[PBEsol ΔSCF on r2SCAN+rVV10 geometries] α-cristobalite SiO2(101) with 4.9 single silanols per nm², O atom (in C2H6InO3; bonded to 2 O) of the adsorbed product of the step O-InMe2* + O3 → O-InMe(CH2-OOOH)* (earlier: InMe3 binds at O-H and loses Me as CH4), coverage 0.61 per nm² (remark: its lab check passed, but had no case like this; the product may have lower forms; less sure, as electrons probably drifted into a level that the hole pulls down): O 1s BE (vs. E_vac of the adsorbate-free surface, one-point calibration to experiment) = 540.29 eV, O 1s binding energy shift relative to the substrate peak = 2.35 eV
[r2SCAN ΔSCF on r2SCAN+rVV10 geometries] clean m-HfO2(001), surface O atom (bonded to 2 Hf, and to Mo of the adsorbate; level with the adsorbate-free surface's top heavy atom) beside intact adsorbed MoO2Cl2, coverage 0.95 per nm² (remark: its lab check passed, but had no case like this; the surface is metastable, as it has a lower form; partly dissociated, with a bond stretched by over 18%; at best metastable, as a reacted form is lower; a bond of the surface opens): O 1s BE (vs. E_vac of the adsorbate-free surface, one-point calibration to experiment) = 535.38 eV, O 1s binding energy shift relative to the substrate peak = -0.67 eV, O 1s core-level shift excluding final-state screening, relative to the same line of the substrate = -0.70 eV, final-state (screening) contribution to the O 1s binding energy shift from the substrate line = 0.03 eV
[r2SCAN ΔSCF on r2SCAN+rVV10 geometries] hydroxylated alpha-phase Al2O3 (0001) with 15.3 × 10¹⁴ bridging OH groups per cm², surface O atom (bonded to H and Al, and to Si of the adsorbate; donating an H bond to O; 0.3 Å above the adsorbate-free surface's top heavy atom) beside intact adsorbed SiCl2, coverage 0.73 per nm² (remark: its lab check passed, but had no case like this): O 1s BE (vs. E_vac of the adsorbate-free surface, one-point calibration to experiment) = 536.57 eV, O 1s binding energy shift relative to the substrate peak = 2.32 eV, O 1s core-level shift excluding final-state screening, relative to the same line of the substrate = 2.12 eV, final-state (screening) contribution to the O 1s binding energy shift from the substrate line = 0.20 eV
[r2SCAN ΔSCF on r2SCAN+rVV10 geometries] Ru(0001), with a quarter layer of O in hcp hollows (2×2), surface O atom (bonded to 3 Ru, and to Ti of the adsorbate; 0.1 Å above the adsorbate-free surface's top heavy atom) beside intact adsorbed Ti(NMe2)4, coverage 0.99 per nm² (remark: its lab check passed, but had no case like this): O 1s XPS peak position on a Fermi-referenced binding-energy scale calibrated with one measured line = 530.86 eV
[HSE06 ΔSCF on r2SCAN+rVV10 geometries] silicon (100) surface (2×1) whose dimers each carry one hydrogen atom and one OH group, with all the groups on the same side of the row, surface O atom (bonded to Si; accepting an H bond from O; 0.1 Å above the adsorbate-free surface's top heavy atom) beside reacted 1,3-dimethylimidazol-2-ylidene (turned into C5H9N2 (with H from the slab, with no bond to the surface)), coverage 0.85 per nm² (remark: other products may be lower): O 1s BE (vs. E_vac of the adsorbate-free surface, one-point calibration to experiment) = 533.38 eV
[r2SCAN ΔSCF on r2SCAN+rVV10 geometries] OH-covered 4H-SiC (0001) face (one OH per topmost silicon atom), surface O atom (bonded to H and Si, and to Hf of the adsorbate; donating an H bond to O; level with the adsorbate-free surface's top heavy atom; one of 3 alike) beside intact adsorbed Hf(OMe)4, coverage 1.02 per nm² (remark: its lab check passed, but had no case like this; an idealized termination): O 1s BE (vs. E_vac of the adsorbate-free surface, one-point calibration to experiment) = 537.30 eV
[LAK ΔSCF on r2SCAN geometries] monoclinic HfO2(010) between W(110) electrodes, O atom (bonded to 2 Hf at 2.08 to 2.18 Å and 2 W at 2.18 to 2.22 Å; 1.7 Å into the monoclinic HfO2(010) from the electrode's outer plane) in a stack (remark: atoms' shifts narrowly missed their lab check; one small model of the interface; the oxide's binding energies are probably too high): Fermi-level-referenced O 1s binding energy (calibrated with one measured line) = 531.15 eV
[HSE06 ΔSCF on r2SCAN+rVV10 geometries] hydroxylated m-ZrO2(-111) with 2.3 terminal OH, 2.3 bridging OH and 2.3 H2O per nm², surface O atom (bonded to H and Zr; accepting 2 H bonds from O; 0.3 Å below the surface's top heavy atom; one of 3 alike) (remark: its lab check passed, but had no case like this): O 1s binding energy (referenced to the vacuum level, calibrated to one measured line) = 535.82 eV, O 1s binding energy shift relative to the substrate peak = 1.32 eV